OH-terminated amorphous SiO2 (4.1 OH nm⁻²), reaction [C4H9O3P]H* + Hf(NMe2)4 → [C4H9O3P]Hf(NMe2)3* + HNMe2 (Hf(NMe2)4 = tetrakis(dimethylamido)hafnium) at a full inhibitor layer of butylphosphonic acid (bound by BuPO3H2 + OH* → PC4H10O3* + H2O; 3.4 per nm²), less one molecule per cell,, surface cell area 1.45 nm², p = 10 Pa by transition-state theory on r2SCAN+rVV10 (remark: not checked against measurements; a chelated product may be lower; an upper limit; one patch of a glass that a learned potential made; the slab has a lower form; with estimated vibrations) => E_a,des of the gaseous product at 250 °C (Arrhenius) 0.91 eV, log10 of the prefactor of desorption of the gaseous product in s⁻¹ at 250 °C 16.8, log10 of the first-order rate constant for desorption of the gaseous product in s⁻¹ at 250 °C 8.0
amorphous Si3N4 film surface with NH2 and NH site densities of 4.3 and 4.3 nm⁻², respectively, reaction N-H* + Ru(EtCp)(NC4H4) → N-Ru(EtCp)* + pyrrole (Ru(EtCp)(NC4H4) = (ethylcyclopentadienyl)(pyrrolyl)ruthenium), surface cell area 1.16 nm², p = 10 Pa by transition-state theory on r2SCAN+rVV10 (remark: not checked against measurements; its edge-sharing tetrahedra may be unusually reactive; one patch of a glass that a learned potential made; the slab has a lower form) => E_a,des of the gaseous product at 250 °C (Arrhenius) 1.21 eV, log10 of the prefactor of desorption of the gaseous product in s⁻¹ at 250 °C 18.7, log10 of the first-order rate constant for desorption of the gaseous product in s⁻¹ at 250 °C 7.0
OH-terminated amorphous TiO2 (4.1 OH nm⁻²), reaction O-H* + Ru(EtCp)2 → O-Ru(EtCp)* + EtCpH (Ru(EtCp)2 = bis(ethylcyclopentadienyl)ruthenium) at a full inhibitor layer of acetic acid (bound by AcOH + OH* → C2H3O2* + H2O; 4.1 per nm²), less one molecule per cell,, surface cell area 1.46 nm², p = 10 Pa by transition-state theory on optB88-vdW//r2SCAN+rVV10 (remark: not checked against measurements; one patch of a glass that a learned potential made; the separated products may be too high; with estimated vibrations) => E_a,des of the gaseous product at 250 °C (Arrhenius) 1.97 eV, log10 of the first-order rate constant for desorption of the gaseous product in s⁻¹ at 250 °C -0.7
OH-terminated amorphous Al2O3 (7.2 OH nm⁻²), reaction O-H* + GaMe3 → O-GaMe2* + CH4 (GaMe3 = trimethylgallium), surface cell area 1.11 nm², p = 10 Pa by transition-state theory on ωB97M-V//r2SCAN+rVV10 (remark: not checked against measurements; one patch of a glass that a learned potential made; the slab has a lower form) => E_a,des of the gaseous product at 250 °C (Arrhenius) 0.09 eV, log10 of the first-order rate constant for desorption of the gaseous product in s⁻¹ at 250 °C 11.6
OH-terminated amorphous HfO2 (6.7 OH nm⁻²), reaction CH3S* + H* → MeSH at a full inhibitor layer of methanethiol (bound by MeSH + OH* → CH3S* + H2O; 3.3 per nm²), lateral cell area: 1.19 nm² by transition-state theory on ωB97M-V//r2SCAN+rVV10 (remark: r2SCAN+rVV10 missed its lab check on layers' densities and losses; one patch of a glass that a learned potential made; with estimated vibrations) => E_a,des of the gaseous product at 250 °C (Arrhenius) 1.29 eV, log10 of the first-order rate constant for desorption of the gaseous product in s⁻¹ at 250 °C 4.6